DFT results

Within HISS + one-dimensional multiphonon theory with HSE06 coupling, the gold–manganese complex (Au_Si–Mn_i) in Si (M_tot = 4 μ_B at q = 0, M_tot = 5 μ_B at q = -1) (remark: other routes probably dominate; such values missed their lab check badly, and real capture can be far faster) is found to have a direct multiphonon capture cross-section at 300 K (electron capture at charge 0) of 1.9e-20 cm².
Within HSE06 + one-dimensional multiphonon theory, C on Si's site next to a vacancy of N in β-Si3N4 (space group P63/m) (on the N site with 3 Si neighbours at a mean 1.73 Å, net spin 0 μB at charge +3 and 1 μB at charge +2) (remark: one charge is never the lowest (negative U); the carrier changes its orbital on the way; the repulsion is overstated; such values missed their lab check badly, and real capture can be far faster) is found to have a direct multiphonon capture cross-section at 300 K (hole capture at charge +2) of 8.8e-24 cm², a direct multiphonon capture cross-section at 450 K (hole capture at charge +2) of 1.5e-22 cm², a direct multiphonon capture coefficient at 300 K (hole capture at charge +2) of 1e-16 cm³/s and an activation energy of the capture cross-section near 300 K (hole capture at charge +2) of 0.20 eV.
Within r2SCAN + one-dimensional multiphonon theory with HSE06 coupling, C on O's site in HfZrO4 (space group Pc) (on the O site with 2 Hf + 2 Zr neighbours at a mean 2.19 Å, net spin 0 μB at charge +4 and 1 μB at charge +3, in a metastable form at charge +4) (remark: it has rearranged away from the named sites; the host also self-traps holes; the repulsion is overstated; depends on where the coupling is taken; such values missed their lab check badly, and real capture can be far faster) is found to have a direct multiphonon capture cross-section at 300 K (hole capture at charge +3) of 1.6e-18 cm².